PET-MAD-S 1.6 (machine-learned potential) run on Cl6PtRa (space group R-3m, rhombohedral) finished: shear modulus (Hill average) = 13.08 GPa, Young's modulus (Hill average) = 32.92 GPa, elastic constant C11 = 27.89 GPa, elastic constant C12 = 11.27 GPa, elastic constant C13 = 19.56 GPa, elastic constant C33 = 76.03 GPa